fcc Kr (Fm-3m): calculated and measured properties

Bulk modulus: calculated: r2SCAN+rVV10 4.4 GPa | experiment: 3.34 GPa (solid, 4 K, piston-cylinder compression); 3.44 GPa (solid); 3.5 GPa (fcc)